DFT results

Within B3LYP-D4/C-PCM, the first intermediate in the aqueous cleavage of the Hf-O bond of Hf(OH)3-OAl(OH)2(H2O) (a cluster model of doped or mixed HfO2) by H3PO4 (3 further explicit waters, etchant at 1 mol/L, a path on which the metal first binds the new group; at this point: with the bond whole and a new group other than water on the metal) is found to have a Hf–O distance to the leaving group of 2.167 Å. Within transition-state theory on rev-vdW-DF2//r²SCAN+rVV10, the reaction [C4H9S]* + SiH3(NiPr2) → NiPr2* + [C4H9S]SiH3 (SiH3(NiPr2) = (diisopropylamino)silane) at a full inhibitor layer of butanethiol (bound by BuSH → C4H9S* + ½ H2; 5.7 per nm²) on bare Ru(0001) (1.57 nm² cell, gas at 10 Pa) (remark: not checked against measurements; from a constrained structure, not a true saddle; the final products' energy is unknown; with estimated vibrations) is found to have a base-10 logarithm of the per-site net rate in s⁻¹ at 150 °C, assuming no competing reactions of -76.6, a base-10 logarithm of the per-site net rate in s⁻¹ at 250 °C, assuming no competing reactions of -62.2 and a base-10 logarithm of the per-site net rate in s⁻¹ at 350 °C, assuming no competing reactions of -52.3. La substituting for Zr paired with an O vacancy at the 180° domain wall on (010) in polar orthorhombic (Pca2₁) ZrO2 (with the tetragonal pattern reversed and the polar layers in register, which is locally Pbca, charge +1, defect at (0, 0, 0) and (-0.25, -0.25, 0.25) of the non-polar parent's cell, 3-fold O site, one defect per 54 Å² of wall) was studied in r²SCAN+rVV10 (remark: not checked against measurements; uncorrected for its images' field, which can attract the wall; the defect changes its form as the wall passes), where its unsigned energy difference of the defect between the two domains equals 0.001 eV. Within LDA on r²SCAN geometries, glide on (111) with slip vector 1/6[11-2] in In1 P1 (F-43m) (in the glide set, with 2×10²⁰ free holes per cm³) (remark: not checked against measurements) is found to have an unstable stacking fault energy γ_usf with relaxation only normal to the slip plane of 1115 mJ/m² and a generalised stacking fault energy at complete slip, with relaxation restricted to the normal direction of 22.1 mJ/m². Within transition-state theory on r²SCAN on r²SCAN+rVV10 geometries, one H2O molecule in P2O5-SiO2 glass with an atomic ratio Si:P of 8:1 (model composition Si32P4O74) (remark: not checked against measurements; the glass is a bond-switching model; may hold only below about 10^4 Pa; uncertain by an order of magnitude or more; a real film may be far more permeable; in some cells a lower path may be missing, or one of the path's saddles is unconfirmed, so the barrier may be too low) is found to have a log₁₀[P/(mol m⁻¹ s⁻¹ Pa⁻¹)] for the dilute gas at 25 °C, 5-cell median of -22.8. Within B2GP-PLYP-D3(BJ)//ωB97X-D3(BJ), the gas-phase EI fragmentation ZnCl(OCH2CF3) + e⁻ → [Zn(OCH2CF3)]⁺ (rearrangement ion) + Cl + 2e⁻ (remark: not checked against measurements) is found to have an Eth (thermochemical, 0 K) of 12.72 eV. Within r²SCAN ΔSCF on r²SCAN+rVV10 geometries, a Cl atom (in Cl3MoO; bonded to Mo; Cl-Mo 2.25 Å) of reacted MoOCl4 (split into Cl3MoO (on O and Ti) and Cl (on Ti)) on clean (101)-oriented anatase-type TiO2 surface (coverage 0.86 per nm²) (remark: not checked against measurements; other products may be lower) is found to have a Cl 2p3/2 BE shift (reference: Cl attached to Mo in MoOCl4 vapor) of -1.40 eV, a ΔBE_initial(Cl 2p3/2) vs. Cl bonded to Mo in MoOCl4(g) of -0.11 eV and a core-hole screening part of the Cl 2p3/2 CLS relative to Cl bonded to Mo in an isolated MoOCl4 molecule of -1.29 eV. Within r²SCAN+rVV10 on rescaled rev-vdW-DF2 geometries, Ge in place of one Rh atom 1.2 Å below the Rh(110) surface (remark: the same calculation in rev-vdW-DF2 missed its lab check on pure metals) is found to have an E_sub (Ge replacing Rh, solid Ge and Rh as references) of -1.34 eV and a seg. energy (ref. like site at depth 5.2 Å, negative favors this site) of -0.47 eV.